Simulation summary

Q: What does MACE-MPA-0 (machine-learned potential) give for a neutral Si antisite on the C site (site 1 of 2) in ordered Ge$_{0.5}$Si$_{4.5}$C [Pm, monoclinic] (24-atom host supercell, chemical potentials taken from the elemental phases)?
A: The formation energy is 0.06 eV.

Q: What does DFT (PBE) give for a neutral Mg antisite on the Zn site (site 2 of 4) in ordered Mg$_{0.5}$Zn$_{0.5}$O [P3m1, trigonal] (48-atom host supercell, chemical potentials taken from the elemental phases)?
A: The formation energy is -2.48 eV.

Q: What does PET-OMat-S (machine-learned potential) give for a neutral H interstitial in Rh [Fm-3m] (27-atom cell, from the pure elements)?
A: The formation energy is 0.18 eV.

Task: estimate the optB88-vdW result for a neutral native O interstitial in chromium(III) oxychloride (CrOCl) [Pmmn, orthorhombic] (24-atom host supercell, chemical potentials taken from the elemental phases) (remark: doubtful: it includes the strain energy of another functional's geometry).
Answer: formation energy 0.46 eV

Q: What does MS2 give for a neutral Ru vacancy in LaAlRu [Imma] (under +2.25% of biaxial strain in the (001) plane (on the ordered crystal's own axes), 24-atom cell, from the pure elements) (remark: doubtful: it includes the strain energy of another functional's geometry)?
A: The formation energy is 0.95 eV.

Task: estimate the LAK result for a neutral Mo vacancy in IrMoO5 [Amm2] (under +1.2% of biaxial strain in the (001) plane (on the ordered crystal's own axes), 28-atom cell, from the pure elements) (remark: doubtful: it includes the strain energy of another functional's geometry).
Answer: formation energy 9.59 eV

Task: estimate the DFT (PBE) result for a neutral Ni antisite on the B site in lanthanum nickel borocarbide (LaNi$_2$B$_2$C) [I4/mmm, tetragonal] (30-atom host supercell, chemical potentials taken from the elemental phases) (remark: doubtful: it includes the strain energy of another functional's geometry).
Answer: formation energy 2.27 eV

Q: What does PW91 give for a neutral missing Zr atom in zirconium molybdenum nitride ZrMoN$_2$ [P$\bar{6}$m2, hexagonal] (36-atom host supercell, chemical potentials taken from the elemental phases) (remark: doubtful: it includes the strain energy of another functional's geometry)?
A: The formation energy is 0.91 eV.

Q: What does DFT-LDA give for a neutral missing Te atom in SbInSe$_2$Te [R3m, rhombohedral] (35-atom host supercell, chemical potentials taken from the elemental phases) (remark: doubtful: it includes the strain energy of another functional's geometry)?
A: The formation energy is 1.37 eV.

Task: estimate the r2SCAN meta-GGA result for a neutral La antisite on the Y site (site 3 of 3) in lanthanum yttrium oxide LaY$_3$O$_6$ [P3m1, trigonal] (30-atom host supercell, chemical potentials taken from the elemental phases).
Answer: formation energy 0.45 eV

Q: What does r2SCAN meta-GGA give for a neutral C interstitial in rock-salt HfN [Fm-3m] (32-atom cell, N-rich) (remark: doubtful: it includes the strain energy of another functional's geometry)?
A: The formation energy is 4.83 eV.

Q: What does DFT (PBEsol) give for a neutral missing Si atom (site 2 of 2) in VSiC$_2$ [P3m1, trigonal] (32-atom host supercell, chemical potentials taken from the elemental phases)?
A: The formation energy is 5.92 eV.

Task: estimate the DFT (PBEsol) result for a neutral missing Ge atom (site 2 of 3) in ordered Si$_{0.25}$Ge$_{0.75}$ [P$\bar{6}$m2, hexagonal] (32-atom simulation cell, Si-rich chemical potentials) (remark: doubtful).
Answer: formation energy 2.23 eV

Task: estimate the SevenNet-0 (machine-learned potential) result for a neutral Se antisite on the W site (site 3 of 3) in ordered W$_{0.75}$Mo$_{0.25}$SSe [Pmm2, orthorhombic] (24-atom host supercell, chemical potentials taken from the elemental phases) (remark: doubtful: it includes the strain energy of another functional's geometry).
Answer: formation energy 3.98 eV

Q: What does MACE-MPA-0 (machine-learned potential) give for a neutral interstitial H atom in ruthenium dioxide (RuO$_2$) [P4$_2$/mnm, tetragonal] (24-atom simulation cell, O-rich chemical potentials)?
A: The formation energy is -0.47 eV.

Task: estimate the TPSS result for a neutral Ge interstitial in Ge7C [P-3m1] (48-atom cell, Ge-rich) (remark: doubtful: it includes the strain energy of another functional's geometry).
Answer: formation energy -0.27 eV

Task: estimate the DFT (PBE) result for a neutral Pd vacancy (12-fold site) in Pd5CdSe [P4/mmm] (28-atom cell, from the pure elements).
Answer: formation energy 1.29 eV

Q: What does DFT-LDA give for a neutral Mo vacancy (site 2 of 4) in MoSTe [P3m1] (36-atom cell, from the pure elements) (remark: doubtful: it includes the strain energy of another functional's geometry)?
A: The formation energy is 3.85 eV.

Q: What does r2SCAN meta-GGA give for a neutral missing Al atom in antiperovskite Ti$_3$AlC (35-atom host supercell, chemical potentials taken from the elemental phases) (remark: doubtful: it includes the strain energy of another functional's geometry)?
A: The formation energy is 3.89 eV.

Q: What does DFT (PBE) give for a neutral native Sb interstitial in ordered In$_{0.5}$Ga$_{0.5}$As$_{0.5}$Sb$_{0.5}$ [R3m, rhombohedral] (52-atom host supercell, chemical potentials taken from the elemental phases) (remark: doubtful: it includes the strain energy of another functional's geometry)?
A: The formation energy is 3.21 eV.

Q: What does PET-OMat-S (machine-learned potential) give for a neutral Mo antisite on the S site (site 2 of 10) in ordered W$_{0.8}$Mo$_{0.2}$S$_2$ [Cm, monoclinic] (30-atom host supercell, chemical potentials taken from the elemental phases) (remark: doubtful: it includes the strain energy of another functional's geometry)?
A: The formation energy is 4.91 eV.

Task: estimate the DFT-LDA result for a neutral missing Ti atom in MoSi2-type Ti$_2$Zn (27-atom simulation cell, Zn-rich chemical potentials) (remark: doubtful: it includes the strain energy of another functional's geometry).
Answer: formation energy 2.60 eV

Q: What does DFT (PBEsol) give for a neutral missing Zr atom (site 1 of 2) in ordered Hf$_{0.4}$Zr$_{0.6}$N [C2/m, monoclinic] (30-atom host supercell, chemical potentials taken from the elemental phases)?
A: The formation energy is 2.87 eV.

Task: estimate the DFT (PBEsol) result for a neutral Bi antisite on the Sb site in a sheet of SnBiSbS$_4$ (28-atom host supercell, chemical potentials taken from the elemental phases).
Answer: formation energy -0.32 eV